Q: What does r2SCAN+U give for Cs3Mn2O4 in P21/c?
A: The average Bader volume per Cs atom is 33.7 Å3, the average Bader volume per Mn atom is 12.5 Å3 and the average Bader volume per O atom is 17.1 Å3.